Simulation summary

When lead zirconate [P4mm] is calculated with HSE, the computed E_gap is 3.22 eV. We ran GGA-PBE on Al3As2PO12 [C2] (-0.8% axial strain in the [001] direction) and found that its longest center-to-vertex distance in the O coordination polyhedron is 1.769 angstrom and its average Poisson strain is 0.195 %. We ran rVV10 on PtLi3Sn4 [P2/m] (at the lattice parameters of PtCu3Sn4) and found that its DOS near EF (about ±0.2 eV) is 0.369 states/eV per atom. When Ni3Cu3Sn2 [Pm] (-2% axial strain in the [100] direction) is calculated with GGA-PBE, the longest center-to-vertex distance in the Cu coordination polyhedron is 2.837 angstrom and the average Poisson strain is 0.849 %.